Relaxed structures from a DFT study of the aqueous cleavage of the Ga-P bond of Ga(OH)2(H2O)-PH2 (a cluster model of GaP) by water; 6 further explicit waters, hydrolysis

They can include metastable forms and fragments. Learned potentials proposed many of the starting structures.

An intermediate (1 Ga, 20 H, 10 O and 1 P atoms, singlet), relaxed in B3LYP-D4 in a continuum of water:
32
pbc="F F F"
O -2.919 -0.784 -1.735
Ga 0.345 0.533 -0.76
O -0.737 0.768 -2.263
O -1.149 -2.845 -1.528
P -0.754 2.885 0.089
O 2.077 1.219 -0.72
O 3.18 0.248 1.562
O 0.86 0.829 3.026
O 1.022 -1.302 -1.337
O 2.644 -2.221 0.57
O -0.416 -0.117 0.835
O -3.115 0.015 0.944
H -2.184 -0.166 -1.985
H -0.343 0.327 -3.031
H -1.864 -2.159 -1.618
H 2.097 2.187 -0.735
H -0.498 3.371 1.389
H -0.516 4.074 -0.635
H 0.629 0.247 3.765
H 1.646 -1.704 -0.664
H 2.849 0.671 0.727
H -3.124 -0.527 -0.807
H 2.458 0.429 2.205
H -1.212 -3.389 -2.328
H 0.255 -1.937 -1.438
H -2.12 0.029 0.952
H 3.47 -2.614 0.252
H 2.908 -1.36 0.996
H -0.278 -1.075 0.901
H 0.332 0.488 2.254
H -2.165 2.933 0.116
H -3.378 0.946 1.002
